DFT results

## VNbTaO₆ (space group P4₂nm)
SevenNet-l3i5 (machine-learned potential) results
remark: not the ground state
stiffness matrix element C44: 61.25 GPa
Poisson's ratio (Hill): 0.335
longitudinal acoustic velocity (polycrystalline average): 6.661 km s⁻¹
polycrystalline shear wave velocity: 3.316 km s⁻¹
ΘD (elastic): 482.8 K

## EuLaPd2As2 (space group P-3m1)
PET-OMat-S (machine-learned potential) results
stiffness matrix element C44: 30.48 GPa
Poisson's ratio (Hill): 0.322
longitudinal acoustic velocity (polycrystalline average): 3.864 km s⁻¹
polycrystalline shear wave velocity: 1.982 km s⁻¹
ΘD (elastic): 233.7 K

## Fe₄Ni₃ (space group I4/mmm)
EAM (force field) results
remark: doubtful: it relaxed to a cell whose proportions differ from the given one's by over 8%
stiffness matrix element C44: 106.1 GPa
Poisson's ratio (Hill): 0.345

## Hf₂InN (space group R3̄m)
PET-OMat-S (machine-learned potential) results
stiffness matrix element C44: 64.16 GPa
Poisson's ratio (Hill): 0.283
longitudinal acoustic velocity (polycrystalline average): 4.412 km s⁻¹
polycrystalline shear wave velocity: 2.428 km s⁻¹
ΘD (elastic): 313.5 K